Calculated properties

amorphous InGaZnO4 (cooled at 3 K/ps), O atom (bonded to 1 In, 2 Ga and 1 Zn; 3.81 Å from the defect) at an O vacancy holding one H (charge +1; as H on metal; the missing O was bonded to 2 Ga and 2 Zn; nearest metals Zn at 1.6 Å, Zn at 2.2 Å, Ga at 2.3 Å, Ga at 2.6 Å and Ga at 3.5 Å) by LAK on r2SCAN geometries (remark: such values missed their lab check; a learned potential made the glass) → ¹⁷O quadrupolar coupling constant C_Q -3.04 MHz